When neutral V_Hf in cubic hafnium iron germanide HfFe2Ge (Fm-3m) (32-atom supercell) is calculated with rMS-RPBEl, the total spin moment per cell is 20 μ_B and the highest spin moment of any atom is 2.063 μ_B.
When As_Te (next to 3 Ba, 2 Ca and 1 Sr) in monoclinic barium strontium calcium telluride Ba2SrCaTe4 (P2/m) (x_As = 4.17%) is calculated with r2SCAN, the total spin moment per cell is 1 μ_B and the highest spin moment of any atom is 0.598 μ_B.